| Formula | Space group | Functional | Remark | Result | experiment |
|---|---|---|---|---|---|
| CuAl3P2Se2 | P-4m2 | r²SCAN+rVV10 | - | incompressibility 83 GPa | - |
| Ba3FeNb2O9 | P-3m1 | r²SCAN | - | E_f -2.98 eV per atom | - |
| Fe10O11 | P-1 | r²SCAN+U | - | calculated density 5.57 g/cm³; ΔE vs. competing phases 41 meV/atom | - |
| VW3 | Fm-3m | r²SCAN+DMFT at 600 K with a fixed double counting | - | relative DMFT spectral weight of the magnetic ions at the poorer gap edge (taken as 0 for no gap or a gap set by a wide band) 0.00 % | - |
| FePt6Zn | P4/mmm | r²SCAN | - | shear elastic modulus 83 GPa; elastic modulus 222 GPa | - |
| Cu3AsTe4 | I-42m | HSE06 with spin-orbit coupling | - | calculated VBM–CBM gap 0.00 eV | - |
| orthorhombic strontium hydride | - | r²SCAN | - | E_f -0.66 eV per atom | formation enthalpy = -0.622 eV/atom (298 K) |
| BaSrInSbO6 | F-43m | AFQMC on cohesion (with the RPA's size correction) | - | AFQMC cohesive energy 4.97 eV per atom; relative correlation contribution to the cohesive energy 42.5 % | - |
| Lu2Rh3Al9 | Cmcm | PBEsol+DMFT at 600 K with a fixed double counting | - | relative DMFT spectral weight of the magnetic ions at the poorer gap edge (taken as 0 for no gap or a gap set by a wide band) 0.00 % | - |
| CuScS2 | P3m1 | the RPA on formation and cohesion (on r²SCAN's orbitals) | - | atomisation energy per atom within the random phase approximation (RPA) 4.64 eV per atom; RPA formation energy -1.48 eV per atom | - |
| chalcopyrite silver gallium selenide | - | r²SCAN+rVV10 | - | incompressibility 60 GPa | bulk modulus = 54.8 GPa (chalcopyrite) |
| Mn5Fe3 | Cmmm | r²SCAN+DMFT at 600 K with a fixed double counting, paramagnetic | - | gap in the paramagnetic DMFT spectral function 0.0 eV; largest instantaneous local magnetic moment along one axis from DMFT 2.78 μB; long-time local moment from DMFT 2.00 μB | - |
| MgMoO3 | Pnma | r²SCAN+U | - | incompressibility 196 GPa | - |
| YSb3Se6 | P21/m | HSE | - | calculated E_g (direct) 1.22 eV | - |
| MnAl3 (110) | P-1 | r²SCAN | - | WF 4.17 eV | - |
| weberite-type Na2Te2O7 | - | r²SCAN | - | calculated VBM–CBM gap 1.62 eV | - |
| Ni2GaGe | P21 | r²SCAN+rVV10 | - | incompressibility 166 GPa | - |
| Ti2VPt5 | Ibam | r²SCAN | - | volume 15.1 Å³/atom | - |
| RbFeIO6 | P312 | r²SCAN+U | - | volume 16.1 Å³/atom | - |
| FeZn | P4/mmm | r²SCAN | - | magnetic moment per atom 1.26 μ_B/atom | - |
| PdSe4S2I2 | P-1 | optB86b-vdW | the crystal is unstable | reaction energy for release of solid iodine -0.235 eV per I atom | - |
| MgMnN2 | Pnma | r²SCAN | - | largest site-resolved magnetic moment 2.46 μB; μ_0M_s 0.00 T; min(E_non-FM) − E_FM -27 meV per magnetic atom | - |
| Pt7Cu | Fm-3m | the RPA on formation and cohesion (on r²SCAN's orbitals) | - | atomisation energy per atom within the random phase approximation (RPA) 5.39 eV per atom; RPA formation energy -0.097 eV per atom | - |
| SrIBr2 | C2/m | r²SCAN+rVV10 | - | shear elastic modulus 5 GPa; elastic modulus 14 GPa | - |